Simulation summary

TiAlN2 (space group I41/amd), B migration by the interstitial mechanism, on the way B takes a site of N and pushes that atom out, in the slowest direction, along [001]
functional: RPBE + harmonic transition-state theory on rescaled r2SCAN geometries and vibrations
remark: not checked against measurements; most of the impurity would be trapped at vacancies, so a measured diffusivity would be lower
log₁₀ D (D in m²/s) at 100 °C: -18.8
log₁₀ D (D in m²/s) at 400 °C: -13.0
log₁₀ D (D in m²/s) at 800 °C: -10.6
effective activation energy of diffusivity, −kB d(ln D)/d(1/T), at 400 °C: 0.96 eV
log10 D0 (D0 in m²/s, T = 400 °C): -5.9